First-principles data

CCHCHCHCCHCHC* dissociation into CHCHCHC* and CCHCHC* on I-precovered Rh(111) (3.0 I/nm²), 1.01 nm² surface supercell by r2SCAN+rVV10//rev-vdW-DF2 (remark: the same calculation in rev-vdW-DF2 missed its lab check on clean surfaces' barriers; the slab's lower magnetic state isn't used) → ETS − EIS, with the adsorbed reactant as initial state 1.26 eV, ETS − E(separately adsorbed products) 1.55 eV, change in transition-state energy from the clean surface, with both energies relative to the gas 0.69 eV
the reaction NH2N* → NH2* + N* on Mo(110) by optB88-vdW//rev-vdW-DF2 (remark: the same calculation in rev-vdW-DF2 missed its lab check) → ETS − EIS, with the adsorbed reactant as initial state 0.53 eV
surface reaction CHCHCHCCH_ads → CHCHCHC_ads + CH_ads on CoSi2(111), Si termination by RPBE//rev-vdW-DF2 (remark: the surface itself rearranges) → ETS − EIS, with the adsorbed reactant as initial state 2.15 eV
dissociation of adsorbed CHNH into adsorbed CNH and H on Ir(111) by r2SCAN+rVV10//rev-vdW-DF2 (remark: the same calculation in rev-vdW-DF2 missed its lab check) → ETS − EIS, with the adsorbed reactant as initial state 0.87 eV